[r²SCAN] Ge4C (11-20) surface [R-3m], t_film = 3.7 Å: mean nearest-neighbor separation = 2.143 angstrom, separation of the film's two opposite outermost atomic planes = 2.924 angstrom, separation of the closest pair of atoms = 1.894 angstrom